First-principles data

1. CuMgNiSn (space group F-43m): HSE03 theoretical band gap 0.00 eV
2. CuInSn (space group R-3m): PBEsol volume 21.0 Å³/atom
3. Ag2Au2In3Sn5 (space group Fmm2): PET-MAD-S 1.6 (machine-learned potential) volume 24.9 Å³/atom
4. Li5Na3Te4 (space group P-43m): r2SCAN formation energy -1.15 eV/atom
5. As4CaWZn2 (space group I-42m): r2SCAN+SOC theoretical band gap 0.00 eV
6. In4SbSn (space group P4mm): PBEsol density of states within about 0.2 eV of the Fermi level 0.469 states/eV per atom, Drude plasma energy (mean over directions) 6.724 eV, Drude plasma energy (in the basal plane) 7.184 eV, Drude plasma energy (along c) 5.696 eV, resistivity times mean free path, ρλ (mean over directions) 11.18 10⁻¹⁶ Ω m², resistivity times mean free path, ρλ (in the basal plane) 10.00 10⁻¹⁶ Ω m²
7. Ga4S3Se (space group Cm): r2SCAN+rVV10+SOC volume 22.4 Å³/atom
8. cubic perovskite AgF3Zn: DD-RSH-CAM theoretical smallest direct gap 7.659 eV
9. GaInNa2S4 (space group I-42m): PET-MAD-S 1.6 (machine-learned potential) volume 24.8 Å³/atom
10. AgAuS2 (space group C2/m), +1% uniaxial strain parallel to [100]: HSE06+D3(BJ) (remark: doubtful) theoretical band gap 0.64 eV
11. antiperovskite OSnSr3, +1.6% uniaxial strain parallel to [001]: HSE12 volume 27.5 Å³/atom
12. AlGa2InP4 (space group P3m1): PBEsol formation energy -0.37 eV/atom
13. Al6NbRh4Ta (space group I4/mmm): LDA density of states within about 0.4 eV of the Fermi level 0.363 states/eV per atom
14. CsTe2V (space group C2/c): v2-sregTM largest spin moment on one atom 1.937 μB
15. BiInO3 (bismuth indate) (space group Cm): HSE06 density 7.524 g/cm³, mean distance to the nearest neighbour 2.087 Å, lattice constant a 5.702 Å, lattice constant b 5.602 Å, lattice constant c 5.161 Å, β of the conventional cell 95.47 °
16. AsGeRu2Y (space group I4mm): MACE-MPA-0 (machine-learned potential) lowest optical phonon at the zone centre (negative if imaginary) 96.32 cm⁻¹
17. AlAs2In2N (space group P3m1): rev-vdW-DF2 density of states within about 0.2 eV of the Fermi level 0.115 states/eV per atom
18. AsBa2O7Sb (space group Imma): EV93 mean electronic relative permittivity 4.306, long-wavelength refractive index (mean over directions) 2.075
19. As3Ga6P2Sb (space group P-4m2), (001) biaxial strain, ε = +3%: LDA energy relative to the unstrained cell 14.39 meV/atom, mean in-plane stress, positive in tension 3.330 GPa
20. Cs2Pb2Se4Sr (space group C2/m), (001) biaxial strain, ε = -1.5%: r2SCAN+rVV10 theoretical smallest direct gap 1.395 eV
21. Al2GaInP2Sb2 (space group Pm): PET-OMAD-S (machine-learned potential) (remark: without LO-TO splitting) highest zone-center phonon frequency 424 cm-1
22. Al3PAsSb (space group Cm): PBEsol bulk modulus 69 GPa
23. GePb5Sn2 (space group R3m): PBEsol formation energy 0.26 eV/atom
24. BaPt5 (space group P6/mmm): LDA (remark: doubtful) density of states within about 0.2 eV of the Fermi level 0.703 states/eV per atom
25. NbTa (space group Cmme), with the lattice vectors of TaW: LDA theoretical band gap 0.00 eV
26. PtBr2 (platinum(II) bromide) (space group P21/c): PBEsol static dielectric constant 8.3
27. BiGeSe3 (space group R-3), with the lattice vectors of SiBiSe3: r2SCAN+D3(BJ) theoretical smallest direct gap 0.723 eV
28. Al2C2Sr (space group P-3m1): r2SCAN mean electron effective mass 0.36 m_e
29. ScGe2SbSeS4 (space group Cm): PBEsol formation energy -0.70 eV/atom
30. Ag2CdPbTe4 (space group I-42m): PBEsol density of states within about 0.2 eV of the Fermi level 0.274 states/eV per atom, shear modulus (Hill average) 10.96 GPa, Young's modulus (Hill average) 30.29 GPa, elastic constant C11 52.15 GPa, elastic constant C12 38.53 GPa, elastic constant C13 38.43 GPa
31. Be3Se4Zn (space group P-43m), external pressure of 4 GPa: r2SCAN mean lattice thermal conductivity at 300 K 33.58 W/(m K), mean lattice thermal conductivity at 300 K with a single isotope of each element 38.71 W/(m K)
32. Au4Nb (space group I4/m): r2SCAN density of states within about 0.4 eV of the Fermi level 0.717 states/eV per atom